Calculated properties

At the B2GP-PLYP-D3(BJ)//ωB97X-D3(BJ) level, the electron-induced dipolar dissociation of gaseous HfCl4(C2H4) into Cl⁻ and HfCl3(C2H4)⁺ (remark: not checked against measurements) shows a thermochemical onset at 0 K of 7.74 eV.
According to PBE0-D3(BJ)//ωB97X-D3(BJ), the gas-phase dissociative ionization e⁻ + GeMeF3 → GeF3⁺ + CH3 + 2 e⁻ (remark: not checked against measurements) has a thermochemical onset at 0 K of 13.73 eV.
At the r2SCAN-D4//ωB97X-D3(BJ) level, the gas-phase dissociative electron attachment e⁻ + Si2H5(NiPr2) → SiH3SiH2NCH(CH3)2 + iPr⁻ (parent molecule: (diisopropylamino)disilane) (remark: not checked against measurements) shows a thermochemical onset at 0 K of 3.39 eV.
According to ωB97M-V//ωB97X-D3(BJ), the reaction Fe(CO)4(NH3)(g) + e⁻ → Fe(CO)3(NH3)⁻(g) + CO(g) (remark: not checked against measurements; the double hybrid and the other functionals disagree; spin-contaminated) has a thermochemical onset at 0 K of 0.49 eV.
According to r2SCAN-D4//ωB97X-D3(BJ), the gas-phase dissociative ionization e⁻ + Me2NNH2 → (CH3)2NNH⁺ + H + 2 e⁻ (parent molecule: 1,1-dimethylhydrazine) has a thermochemical onset at 0 K of 9.80 eV.
According to ωB97M-V//ωB97X-D3(BJ), the electron-impact fragmentation of Ru(CO)4(NH3) gas into the anion Ru(CO)4⁻ and the cation NH3⁺ (remark: not checked against measurements; far from the other functionals) has a thermochemical onset at 0 K of 9.31 eV.
At the CCSD(T)//ωB97X-D3(BJ) level, the reaction GaF3(C2H4)(g) + e⁻ → GaF2(C2H4)(g) + F⁻(g) (remark: not checked against measurements) shows a thermochemical onset at 0 K of 2.04 eV.
At the PBE0-D3(BJ)//ωB97X-D3(BJ) level, the gas-phase dissociative electron attachment e⁻ + Ni(MeCp)2 → Ni(MeCp)⁻ + MeCp (remark: not checked against measurements; a ground state's spin is unsure) shows a thermochemical onset at 0 K of 2.74 eV.
According to B2GP-PLYP-D3(BJ)//ωB97X-D3(BJ), the gas-phase dissociative electron attachment e⁻ + CH2=CHCN → C2H3⁻ + CN (parent molecule: acrylonitrile) (remark: not checked against measurements) has a thermochemical onset at 0 K of 5.23 eV.
At the r2SCAN-D4//ωB97X-D3(BJ) level, the electron-induced dipolar dissociation of gaseous TaFCl2 into F⁻ and TaCl2⁺ (remark: not checked against measurements; a ground state's spin is unsure) shows a thermochemical onset at 0 K of 10.89 eV.
According to B2GP-PLYP-D3(BJ)//ωB97X-D3(BJ), the gas-phase dissociative electron attachment e⁻ + tBuI → tBu + I⁻ (parent molecule: tert-butyl iodide) (remark: not checked against measurements) has a thermochemical onset at 0 K of -0.66 eV.
At the PBE0-D3(BJ)//ωB97X-D3(BJ) level, the gas-phase dissociative electron attachment e⁻ + SiMe2(SH) → SiMe2⁻ + SH (remark: not checked against measurements) shows a thermochemical onset at 0 K of 2.51 eV.
At the B2GP-PLYP-D3(BJ)//ωB97X-D3(BJ) level, the gas-phase electron-impact dissociative ionization MoCl4Br + e⁻ → Br⁺ + MoCl4 + 2e⁻ (remark: not checked against measurements) shows a thermochemical onset at 0 K of 13.18 eV.
According to CCSD(T)//ωB97X-D3(BJ), the gas-phase ion-pair formation e⁻ + AsH2(NHMe) → AsH2⁻ + NHMe⁺ (rearranged) + e⁻ (remark: not checked against measurements) has a thermochemical onset at 0 K of 7.25 eV.
According to PBE0-D3(BJ)//ωB97X-D3(BJ), the gas-phase dissociative electron attachment e⁻ + LaF3 → LaF2 + F⁻ (remark: not checked against measurements) has a thermochemical onset at 0 K of 3.29 eV.
At the PBE0-D3(BJ)//ωB97X-D3(BJ) level, the gas-phase dissociative ionization e⁻ + 2-C5F8 → CF3CF2CCCF2⁺ + F + 2 e⁻ (parent molecule: octafluoro-2-pentyne) shows a thermochemical onset at 0 K of 13.30 eV.